G0W0@ωB97X-D3(BJ)//ωB97X-D3(BJ) run on gaseous PH2(SiMe3), name: (trimethylsilyl)phosphine (remark: not checked against measurements) finished: binding energy of occupied level 11, counted from the highest, with levels of like energy grouped = 22.2 eV, binding energy of occupied level 12, counted from the highest, with levels of like energy grouped = 23.1 eV